[DFT (r2SCAN)] LiSi2N3 (space group Cmc21), at 300 K: 50% quantile of the κL-weighted phonon frequency distribution for a 100 nm grain size = 199 cm⁻¹, 90% quantile of the κL-weighted phonon frequency distribution for a 100 nm grain size = 374 cm⁻¹
[r2SCAN+rVV10 and r2SCAN] SnGeS2 (space group Pmc21): maximum thickness-shear-mode (TSM) coupling coefficient k² = 1.9 %, thin-film piezo coefficient e31f (max.) = 0.41 C/m2, largest energy harvesting figure of merit e31,f²/ε = 0.67 GPa